First-principles data

Ta₂La₄Na₂S₁₁O in P1, #1, external pressure of 6 GPa; r2SCAN meta-GGA (remark: without LO-TO splitting); highest phonon wavenumber at q = 0 (without LO–TO splitting): 637 cm^-1
Zn2Ge2Bi3As in C2; HSE06 hybrid DFT; V/N: 29.2 Å³/atom
PtRh₂Hf in P4/mmm, #123, constrained to the HfRh₂Ni lattice; r2SCAN meta-GGA (remark: without LO-TO splitting); highest phonon wavenumber at q = 0 (without LO–TO splitting): 244 cm^-1
Ga₂PdRu in Fm-3m, #225; HISS; softest optical mode frequency at q = 0 (negative if unstable): 173.6 cm^-1